DFT results

crystal, space group, theory, elastic constant C44 [GPa], Poisson's ratio (Hill average), longitudinal speed of sound in a polycrystal [km/s], transverse speed of sound in a polycrystal [km/s], elastic Debye temperature [K]
trigonal Ge1 K1 P1, P3m1, PET-OMat-S+D3(BJ) (machine-learned potential), 19.13, 0.247, 4.516, 2.617, 296.6